Calculated properties

We ran rev-vdW-DF2 on an ordered monolayer of the thiol C10H5F17S (R-SH → RS* + H*, R = 1H,1H,2H,2H-perfluorodecyl, H* on a surface anion) on pristine (010) surface of β-Ga₂O₃ (packing density 1.46 molecules/nm², 1 per supercell) and found that its tail gauche bond count is 0 per cell, its average number of bonds anchoring the adsorbate to the surface is 2 per molecule and its average S(molecule)–Ga(surface) bond distance is 2.39 Å. We ran DD-PBE0 on HSE06 geometries on palladium on the tin site (Pd_Sn) in rutile stannic oxide (P4₂/mnm) (spin-1/2 center with charge +1 and roughly C_2v symmetry) and found that its sum of O atomic spin populations is 0.87 electrons, its sum of Pd atomic spin populations is 0.15 electrons and its sum of Sn atomic spin populations is -0.01 electrons. We ran RPBE + harmonic transition-state theory on rescaled r2SCAN geometries and vibrations on S migration by the interstitial mechanism in Mo2C (Pbcn) (at rest S takes a site of C and pushes that atom out, in the fastest direction, along [001], under 1 bar of S2, as if the solution stayed dilute and no compound formed) (remark: not checked against measurements; the lowest interstitial has a host atom off its site, which may take a high barrier to reach; in the undisturbed crystal it would dissolve less, bind to vacancies more strongly and perhaps move faster; one saddle of the network is mostly a move of host atoms, with an assumed prefactor; reaching this path from the most stable site may cost more) and found that its base-10 logarithm of the permeability in atoms per meter per second at 100 °C is -35.6, its base-10 logarithm of the permeability in atoms per meter per second at 400 °C is -12.1 and its base-10 logarithm of the permeability in atoms per meter per second at 800 °C is -1.2. When CoH(PF₃)₄* → Co(PF₃)₄* + H* on Cl-precovered Co/Si-terminated CoSi(100) (6.4 Cl/nm²) (surface cell area 1.56 nm²) is calculated with rev-vdW-DF2, the Co-H bond length in the transition state (breaking bond) is 2.46 Å, the abs(ν_imag) at the TS, rigid slab is 9 cm^-1, the q_ads(TS), net Bader charge is -0.44 e and the zero-point energy contribution to the forward activation barrier is -0.04 eV. We ran harmonic transition-state theory on RPBE//rev-vdW-DF2 on the reaction CoCp(CO)2* → Co(cyclo[CCHCHCHCH])(CO)2* + H* on Si-terminated CoSi2(111) precovered with 2.0 (Cp) per nm² (surface cell area 1.49 nm²) (remark: the layer rearranges into a higher form than its reference, and a lower one may exist; the search may have missed a lower arrangement of the layer; may be too fast, as any rise to the separated fragments isn't counted; the reactant is unbound in this method, so this means little) and found that its base-10 logarithm of the forward reaction rate constant in s⁻¹ at 200 °C is 2.5, its base-10 logarithm of the forward reaction rate constant in s⁻¹ at 300 °C is 4.3 and its base-10 logarithm of the forward reaction rate constant in s⁻¹ at 400 °C is 5.5. When monoclinic (P21/c) Hf0.5Zr0.5O2 with Sc on 3.12% of the cation sites and H on 1.56% of the anion sites (stress-free, one quasi-random Zr16Hf15ScO63H cell) is calculated with r2SCAN+rVV10, the effective coordination of Sc atoms is 6.8, the mean bond distance of Sc to its bonded neighbours is 2.148 Å, the effective coordination of Hf atoms is 6.7, the mean bond distance of Hf to its bonded neighbours is 2.126 Å, the effective coordination of Zr atoms is 6.7 and the mean bond distance of Zr to its bonded neighbours is 2.139 Å. We ran TASK on r2SCAN geometries on InAs (F-43m) with Sc on 3.12% of the In sites (5.6×10²⁰ cm⁻³) (periodic array of neutral dopants, at the undoped r2SCAN+rVV10 lattice, no spin-orbit coupling) (remark: not checked against measurements) and found that its computed energy gap of the pure host crystal is 0.654 eV and its computed gap between occupied and unoccupied bands of the doped supercell at the sampled k-points is 0.831 eV. We ran rev-vdW-DF2//r2SCAN+rVV10 on the etch step (*Br)(*OH)GaBr2 → the surface without it + GaBr3(g) (GaBr3 leaving; once the site has reacted with 3 HBr) on bare a-InGaZnO₄ (Ga site with initial bond lengths Ga-O 1.93 Å and Ga-Br 2.28, 2.28, 2.39 Å, breaking the 1.93 Å bond, 1.16 nm² cell) (remark: not checked against measurements; one patch of a glass that a learned potential made) and found that its net energy change of the reaction ending in isolated products is 1.97 eV and its desorption energy E_des of the volatile product is 1.89 eV. We ran r2SCAN+rVV10//rev-vdW-DF2 on Ni(cyclo[CCHCHCHCH])(CH2CHCH2) adsorbed on Ni/Si-terminated NiSi(010) (axes b < a < c) (remark: the same calculation in rev-vdW-DF2 missed its lab check; an adsorbate's ring lies on the surface, and has nearly left its metal) and found that its E_f [reference phases: Ni(s), CH₄(g), H₂(g)] is 7.59 eV. When V_Ga near the interface of SiO₂ on the polar faces of Al₀.₂₅Ga₀.₇₅N (0.8 Å into the Al0.25Ga0.75N from interface 1, the metal face, (0001), of Al0.25Ga0.75N against SiO2, at a site bonded to 3 N + 1 O) is calculated with DFT-HSE06 (remark: one site in one model), the net spin magnetic moment in charge state +2 is 1 μB, the d_min(N–N) across the vacancy, q = +2 is 1.16 Å and the largest Hirshfeld-projected spin on any one atom, an N atom, charge state +2 is 0.46 μB. When the band of the symmetric C-H stretch of CH3 bonded to O (2 modes per cell) at the reacting site after the step N-H* + SiPh(OMe)3 → N-SiPh(OMe)2* + MeOH on β-Si3N4(0001) with 6.0 NH2 and 6.0 NH per nm² (1.5 nm² cell) is calculated with rev-vdW-DF2 (remark: not checked against measurements; the product may have lower forms), the IR intensity per cell with the field normal to the surface is 32 km/mol. We ran B3LYP-D4/C-PCM on the first intermediate in the aqueous cleavage of the Si-O bond of Si(NH2)3-OSiH3 (a cluster model of silicon oxynitride) by two HF (3 further explicit waters, etchant at 1 mol/L, its parts already together, associative path; at this point: adduct) and found that its Si–O_LG distance (LG: leaving group) is 1.664 Å, its length of the new Si-F bond is 1.714 Å and its angle θ between the newly formed bond and the bond to the leaving group (LG) is 93 degrees. When an In atom (neighbours O at 2.09, 2.15, 2.16 and 2.25 Å; H at 1.83 Å; nearest metal Ga at 3.21 Å; 1.83 Å from the defect) at interstitial H (charge -1; as H on metal; nearest metals In at 1.8 Å, In at 3.0 Å, Ga at 3.1 Å, Ga at 3.2 Å and Ga at 3.2 Å) in amorphous phase of In-Ga-Zn-O with 1:4:1 cation stoichiometry is calculated with DFT-r2SCAN (remark: such values missed their lab check, which had only other elements; a learned potential made the glass; usually not the lowest form at this charge; includes a lasting rearrangement of the glass), the ¹¹⁵In quadrupole coupling C_Q (eQV_zz/h) is 141 MHz and the quadrupolar asymmetry is 0.56. When Yb₂(C₅H₅)₄(NH₂)₂(s) → Yb₂(C₅H₅)₄(NH₂)₂(g) (molecular crystal, space group I222) is calculated with rev-vdW-DF2 (remark: this method missed its lab check on differences between like compounds; this functional's sublimation energies depend on the pseudopotentials), the E_sub (no ZPE or thermal corrections) is 151.7 kJ/mol, the Δ_subH at 298 K is 145.5 kJ/mol, the E(unrelaxed isolated molecule) − E(crystal per molecule) is 160.7 kJ/mol and the molecular relaxation energy (gas-phase minimum minus isolated molecule at its crystal geometry) is -8.9 kJ/mol. When Sc(N(CH3)2)3 adsorbed on Al/Sc-terminated Al3Sc(111) precovered with 6.9 CH3 per nm² (surface cell area 2.03 nm²) is calculated with rev-vdW-DF2, the net Bader charge of the adsorbate is -0.02 e, the Δφ on adsorption is 0.27 eV and the top harmonic vibrational frequency of the adsorbed species is 2983 cm^-1. When an added F atom (bonded to 1 Ga at 2.04 Å, 1 Zn at 2.19 Å and 1 In at 2.32 Å; 6.3 Å into the amorphous InGaZnO4 from the interface) at an O vacancy with added F (charge +1; 6.3 Å into the amorphous InGaZnO4 from the interface) in a stack of a-Al₂O₃ on a-InGaZnO₄ is calculated with PBEsol ΔSCF on HSE06 geometries (remark: atoms' shifts narrowly missed their lab check; one small model of the interface), the F 1s BE vs. amorphous InGaZnO₄ VBM (calibrated to one measured line) is 683.61 eV.